First-principles data

crystal & symmetry & theory & result \\
\hline
Ni$_2$SiO$_4$ spinel & - & r2SCAN+U & Ni 3d orbital occupancy per atom 8.2; centroid of the occupied Ni 3d PDOS (E$_{VBM}$ = 0) -2.77 eV; Si 3p orbital occupancy per atom 0.9; centroid of the occupied Si 3p PDOS (E$_{VBM}$ = 0) -5.17 eV; O 2p orbital occupancy per atom 5.2; centroid of the occupied O 2p PDOS (E$_{VBM}$ = 0) -3.61 eV \\
SrAgZn & C2/m, monoclinic & r2SCAN & nearest-neighbour Ag–Zn distance 2.71 Å; nearest-neighbour Sr–Ag distance 3.26 Å \\
CrFeNi$_3$ & C2/m, monoclinic & r2SCAN & formation energy 0.0 eV atom⁻¹ \\
Mg30ZnMnO32 & P4/mmm & r2SCAN+U & electron DOS effective mass 0.24 m0; N$_C$ (300 K) 3e+18 per cm³; energy offset of the next same-spin conduction band 1.05 eV; separation between E$_c$↑ and E$_c$↓ 0.08 eV; hole effective mass m$_p$* 3.5 m0; DOS effective mass m*$_{DOS}$ (holes) 3.9 m0 \\